Computed values

formula & system & method & remark & result \\
\hline
isolated neutral Li–Ge diatomic system & lowest electronic state found, the interaction energy over the bare nuclei's repulsion & scalar-relativistic r2SCAN & not checked against measurements & Coulomb screening factor for atoms 0.3 Å apart 0.172; Coulomb screening factor for atoms 0.35 Å apart 0.140; Coulomb screening factor for atoms 0.4 Å apart 0.116; Coulomb screening factor for atoms 0.45 Å apart 0.0976; Coulomb screening factor for atoms 0.5 Å apart 0.0822; Coulomb screening factor for atoms 0.6 Å apart 0.0575 \\
isolated neutral N–Sr diatomic system & lowest electronic state found, the interaction energy over the bare nuclei's repulsion & scalar-relativistic r2SCAN & not checked against measurements & Coulomb screening factor for atoms 0.15 Å apart 0.348; Coulomb screening factor for atoms 0.2 Å apart 0.270; Coulomb screening factor for atoms 0.25 Å apart 0.219; Coulomb screening factor for atoms 0.3 Å apart 0.175; Coulomb screening factor for atoms 0.35 Å apart 0.140; Coulomb screening factor for atoms 0.4 Å apart 0.112 \\
isolated neutral Kr–Ir diatomic system & lowest electronic state found, the interaction energy over the bare nuclei's repulsion & scalar-relativistic r2SCAN & not checked against measurements & Coulomb screening factor for atoms 0.35 Å apart 0.0828; Coulomb screening factor for atoms 0.4 Å apart 0.0651; Coulomb screening factor for atoms 0.45 Å apart 0.0516; Coulomb screening factor for atoms 0.5 Å apart 0.0408; Coulomb screening factor for atoms 0.6 Å apart 0.0258; Coulomb screening factor for atoms 0.7 Å apart 0.0172 \\
isolated neutral Fe–Tc diatomic system & lowest electronic state found, the interaction energy over the bare nuclei's repulsion & scalar-relativistic r2SCAN & not checked against measurements; r2SCAN's free Tc atom has a configuration that isn't the lowest in CCSD(T) & Coulomb screening factor for atoms 0.9 Å apart 0.00942; Coulomb screening factor for atoms 1 Å apart 0.00610; Coulomb screening factor for atoms 1.1 Å apart 0.00389; Coulomb screening factor for atoms 1.2 Å apart 0.00239; Coulomb screening factor for atoms 1.3 Å apart 0.00139; Coulomb screening factor for atoms 1.4 Å apart 0.000748 \\
an isolated pair of neutral Ir and Tl atoms & lowest electronic state found, the interaction energy over the bare nuclei's repulsion & scalar-relativistic r2SCAN & not checked against measurements & Coulomb screening factor for atoms 1 Å apart 0.00402; Coulomb screening factor for atoms 1.1 Å apart 0.00283 \\
an isolated pair of neutral In and Sb atoms & lowest electronic state found, the interaction energy over the bare nuclei's repulsion & scalar-relativistic r2SCAN & not checked against measurements & Coulomb screening factor for atoms 0.8 Å apart 0.0157; Coulomb screening factor for atoms 0.9 Å apart 0.0113; Coulomb screening factor for atoms 1 Å apart 0.00801; Coulomb screening factor for atoms 1.1 Å apart 0.00559; Coulomb screening factor for atoms 1.2 Å apart 0.00388; Coulomb screening factor for atoms 1.3 Å apart 0.00271 \\
isolated neutral Cu–Hg diatomic system & lowest electronic state found, the interaction energy over the bare nuclei's repulsion & scalar-relativistic r2SCAN & not checked against measurements & Coulomb screening factor for atoms 2.4 Å apart -4.11e-05 \\
isolated neutral S–Ge diatomic system & lowest electronic state found, the interaction energy over the bare nuclei's repulsion & scalar-relativistic r2SCAN & not checked against measurements & Coulomb screening factor for atoms 1.8 Å apart -0.00120 \\
isolated neutral B–Cd diatomic system & lowest electronic state found, the interaction energy over the bare nuclei's repulsion & scalar-relativistic r2SCAN & not checked against measurements & Coulomb screening factor for atoms 0.4 Å apart 0.110; Coulomb screening factor for atoms 0.45 Å apart 0.0907; Coulomb screening factor for atoms 0.5 Å apart 0.0761; Coulomb screening factor for atoms 0.6 Å apart 0.0534; Coulomb screening factor for atoms 0.7 Å apart 0.0362; Coulomb screening factor for atoms 0.8 Å apart 0.0245 \\
an isolated pair of neutral S and Y atoms & lowest electronic state found, the interaction energy over the bare nuclei's repulsion & scalar-relativistic r2SCAN & not checked against measurements & Coulomb screening factor for atoms 0.5 Å apart 0.0669; Coulomb screening factor for atoms 0.6 Å apart 0.0456; Coulomb screening factor for atoms 0.7 Å apart 0.0331; Coulomb screening factor for atoms 0.8 Å apart 0.0247; Coulomb screening factor for atoms 0.9 Å apart 0.0184; Coulomb screening factor for atoms 1 Å apart 0.0133 \\
an isolated pair of neutral K and Ba atoms & lowest electronic state found, the interaction energy over the bare nuclei's repulsion & scalar-relativistic r2SCAN & not checked against measurements & Coulomb screening factor for atoms 1.2 Å apart 0.00725; Coulomb screening factor for atoms 1.3 Å apart 0.00562; Coulomb screening factor for atoms 1.4 Å apart 0.00439; Coulomb screening factor for atoms 1.5 Å apart 0.00341; Coulomb screening factor for atoms 1.6 Å apart 0.00267; Coulomb screening factor for atoms 1.8 Å apart 0.00165 \\
isolated neutral Pd–Lu diatomic system & lowest electronic state found, the interaction energy over the bare nuclei's repulsion & scalar-relativistic r2SCAN & not checked against measurements & Coulomb screening factor for atoms 0.8 Å apart 0.0106; Coulomb screening factor for atoms 0.9 Å apart 0.00698; Coulomb screening factor for atoms 1 Å apart 0.00463; Coulomb screening factor for atoms 1.1 Å apart 0.00309; Coulomb screening factor for atoms 1.2 Å apart 0.00206; Coulomb screening factor for atoms 1.3 Å apart 0.00136 \\